Calculated properties

H adsorbed on clean Ir(100), coverage 13.6 nm⁻², A = 1.18 nm² per surface cell
functional: r²SCAN+rVV10
remark: from a provisional projection
mean ICOHP of the intact back bonds to Ir before the modification (surface Ir bonded to 2 H of the added atoms): -1.62 eV
mean ICOHP of the intact back bonds to Ir after the modification (surface Ir bonded to 2 H of the added atoms): -1.45 eV